Calculated properties

Task: estimate the r²SCAN result for Sc3Hf2N5 (R-3m).
Answer: density 8.15 g/cm³, energy above competing phases 10 meV/atom, cohesive energy 7.01 eV/atom and states at Fermi level 0.19 per eV per atom

Q: What does r²SCAN give for V₃O₇ (C2, no. 5)?
A: The formation energy is -2.52 eV/atom.
In experiments on V3O7 (C2/c), the formation enthalpy is -2327.9 kJ/mol (298 K).

Q: What does HSE give for wolframite-type GaTaO4 (P2/c)?
A: The calculated least direct gap is 5.38 eV.

Task: estimate the r2SCAN+rVV10 result for VPo₂ (C2/m, no. 12).
Answer: largest atomic moment 1.81 μB, magnetisation 0.00 T, size of the spin polarisation at Fermi level 0.00 % and lead of parallel spins over the best other order -13 meV per magnetic atom

Q: What does r²SCAN give for TiWC₂ (R3m, no. 160)?
A: The density is 10.46 g/cm³, the energy above competing phases is 0 meV/atom, the cohesive energy is 7.58 eV/atom and the states at Fermi level is 0.11 per eV per atom.

Q: What does r2SCAN+U give for NaAl₇Cr₇Sb₈TeO₄₈ (Cmm2, no. 35)?
A: The volume is 10.2 Å³/atom.

Task: estimate the r²SCAN result for SmPd5Si (P4/mmm).
Answer: formation energy -0.81 eV/atom

Task: estimate the r²SCAN result for TiSnO₄ (Pbcn, no. 60).
Answer: density 5.76 g/cm³, energy above competing phases 39 meV/atom and cohesive energy 5.78 eV/atom

Task: estimate the r²SCAN result for SrCu₂Si (Cmcm, no. 63).
Answer: spin polarisation of the current, negative for the minority spin 0.00 %, lowest plasma frequency of any direction 4.45 eV, highest plasma frequency of any direction 5.37 eV, resistivity times mean free path 13.1 10⁻¹⁶ Ω m², resistivity times mean free path, along the best axis 11.3 10⁻¹⁶ Ω m² and resistivity times mean free path, along the worst axis 15.1 10⁻¹⁶ Ω m²

Task: estimate the r²SCAN result for ordered CaGe₀.₂₅Si₀.₇₅ (Pmm2, no. 25).
Answer: magnetic moment 0.00 μB/atom

Q: What does r²SCAN give for Ti₃CoNi₂Ga₃ (P6̄2c, no. 190)?
A: The formation energy is -0.56 eV/atom.

Task: estimate the r²SCAN result for Pt₂RhGe (Cmcm, no. 63).
Answer: formation energy -0.32 eV/atom

Task: estimate the r2SCAN+rVV10 result for InMoO2 (P21/m).
Answer: calculated band gap 0.00 eV

Task: estimate the r²SCAN result for the (110) surface of ZrW2N4 (Pbcn).
Answer: surface energy 2.59 J/m2

Task: estimate the r2SCANh result for CuAl₃₁As₃₁At (R3m, no. 160).
Answer: calculated band gap 1.55 eV

Q: What does derived from HSE06, and from the study of a defect (r2SCAN, against HSE06's band edges) give for Hᵢ in ordered inverse spinel MgGa₂O₄ (P4₁22, no. 91)?
A: The formation energy of H⁺ at hydrogen's donor level is 2.66 eV.

Task: estimate the r2SCAN+rVV10 result for Nb₃Al₂C (P4₁32, no. 213).
Answer: magnetic moment 0.00 μB/atom

Q: What does r²SCAN give for InRe3N6 (I41/amd)?
A: The magnetic moment is 0.00 μB/atom.

Task: estimate the r2SCAN+rVV10 result for Sr₇PbO₈ (Fm3̄m, no. 225).
Answer: magnetic moment 0.00 μB/atom

Task: estimate the HSE result for GeSi₂N₄ (Fd3̄m, no. 227).
Answer: calculated band gap 4.66 eV

Q: What does r²SCAN give for Cuᵢ in MoTeO₆ (Pc, no. 7)?
A: The volume that one added Cu atom takes up is 15.6 Å³ and the change of the cell's net moment with one Cu atom added is 0.00 μB.

Q: What does r²SCAN give for Li₃V₄B₁₀F₂ (R3̄m, no. 166)?
A: The magnetic moment is 0.00 μB/atom.

Task: estimate the r²SCAN result for BiAlTeO6 (P312).
Answer: formation energy -1.83 eV/atom

Q: What does r²SCAN give for Al₃BN₄ (Pc, no. 7)?
A: The density is 3.19 g/cm³ and the cohesive energy is 5.86 eV/atom.

Q: What does DD-r2SCANH with spin-orbit coupling give for Rb₂Cr₂O₇ (C2/c, no. 15)?
A: The calculated band gap is 6.33 eV.

Task: estimate the r²SCAN result for Sr₂Sc₂O₅ (C2/m, no. 12).
Answer: depth of the self-trapped hole's level 2.38 eV and hole self-trapping energy 1.02 eV

Q: What does r²SCAN give for TaO2F (R32)?
A: The magnetic moment is 0.00 μB/atom.

Task: estimate the r2SCAN+rVV10 result for VO₂F (Cc, no. 9).
Answer: shear modulus 50 GPa and Young's modulus 106 GPa

Q: What does r²SCAN give for ordered In₀.₅Ga₀.₅N (P4̄, no. 81)?
A: The magnetic moment is 0.00 μB/atom.

Task: estimate the r²SCAN result for Be₃BN₃ (P6₃mc, no. 186).
Answer: electronic permittivity by r2SCAN 4.41

Task: estimate the r2SCAN+rVV10 result for Sc₄MgAs₄Te (P4/nmm, no. 129).
Answer: density 4.88 g/cm³, energy above competing phases 43 meV/atom, cohesive energy 4.79 eV/atom and states at Fermi level 0.10 per eV per atom

Task: estimate the r²SCAN result for Zr₂Be₄H₃ (P6/mmm, no. 191).
Answer: density 4.46 g/cm³, energy above competing phases 119 meV/atom, cohesive energy 4.06 eV/atom and states at Fermi level 0.18 per eV per atom